rhombohedral potassium hexafluoroosmate(V) (KOsF$_{6}$) (R-3, no. 148) was studied in r2SCAN+SOC, where its magnetization M equals 0.4 μB per atom.

L21 CrCo$_{2}$Al (+1% biaxial strain in the (001) plane) was studied in rSCAN, where its magnetization M equals 0.8 μB per atom. Measurements on unstrained CrCo2Al (Fm-3m) find a saturation moment per atom of 0.388 μB (ground state).

Within HSE06, rhombohedral NaLi$_{2}$MoF$_{6}$ (R-3, no. 148) (-1.5% uniaxial strain along [0001]) is found to have a magnetization M of 0.3 μB per atom.

triclinic Ni$_{3}$As$_{2}$O$_{8}$ (P-1, no. 2) was studied in r2SCAN+rVV10, where its magnetization M equals 0.3 μB per atom.

Within r2SCAN0, monoclinic Mg$_{3}$VO$_{4}$ (P2/c, no. 13) (-3.6% biaxial strain in the (100) plane, other dimensions held) is found to have a magnetization M of 0.0 μB per atom.

trigonal CaMn$_{2}$P$_{2}$ (P-3m1, no. 164) was studied in PBEsol+U+SOC, where its magnetization M equals 0.7 μB per atom.

NiCo5 (P2/m) was studied in HISS (remark: doubtful: the cell isn't fully relaxed), where its magnetization M equals 1.8 μB per atom.

Within HSE06, hexagonal Co$_{4}$PtNi (P6/mmm, no. 191) (at 6 GPa) is found to have a magnetization M of 1.5 μB per atom.

Within BEEF-vdW, rhombohedral FrIrF$_{6}$ (R-3, no. 148) is found to have a magnetization M of 0.2 μB per atom.

Within HSE06, rhombohedral Mn$_{2}$Hg$_{2}$STe$_{3}$ (R3m, no. 160) is found to have a magnetization M of 1.2 μB per atom.

Within r2SCAN, trigonal MnNi$_{3}$Ga$_{2}$ (P-3m1, no. 164) is found to have a magnetization M of 0.8 μB per atom.

Within r2SCAN, tetragonal CrAu$_{8}$ (I4/mmm, no. 139) is found to have a magnetization M of 0.5 μB per atom.

cubic Zr$_{3}$MnO (Pm-3m, no. 221) (-2% uniaxial strain along [110]) was studied in r2SCAN+rVV10, where its magnetization M equals 0.6 μB per atom.

MnSe (Pmc21) (on the lattice of MnS) was studied in PBEsol, where its magnetization M equals 0.0 μB per atom.

Within HSE06, trigonal nickel gallium oxide (NiGa$_{2}$O$_{4}$) (P-3m1, no. 164) is found to have a magnetization M of 0.3 μB per atom.

Within PBEsol, MnPtNi2N (P4/mmm) is found to have a magnetization M of 0.0 μB per atom.

Na2RuClBr5 (I4mm) was studied in r2SCAN, where its magnetization M equals 0.2 μB per atom.

cubic nickel orthogermanate (Ni$_{2}$GeO$_{4}$) (Fd-3m, no. 227) was studied in MS-B86bl, where its magnetization M equals 0.6 μB per atom.

Within HSE06, orthorhombic manganese monotelluride (MnTe) (Cmc2$_{1}$, no. 36) (+1.6% uniaxial strain along [100]) is found to have a magnetization M of 0.0 μB per atom.

Within LDA, rhombohedral CaCrF$_{6}$ (R-3m, no. 166) is found to have a magnetization M of 0.2 μB per atom.

monoclinic MnHgCl$_{2}$ (C2/m, no. 12) (+0.8% biaxial strain in the (010) plane) was studied in TASK, where its magnetization M equals 0.0 μB per atom.

Within PBEsol, tetragonal WFe$_{2}$Ni (P4/mmm, no. 123) (at 2.5 GPa) is found to have a magnetization M of 0.4 μB per atom.

rhombohedral lanthanum iron oxide (-1.2% biaxial strain in the (0001) plane) was studied in AM05, where its magnetization M equals 0.7 μB per atom. As measured, unstrained LaFeO3 (orthorhombic perovskite, Pnma) has a saturation moment per atom of 0.0088 μB (single crystal, in a saturating field, weak ferromagnetic moment of canted antiferromagnet, bulk).

Cs2NiO2 (I4/mmm) was studied in r2SCAN50, where its magnetization M equals 0.4 μB per atom.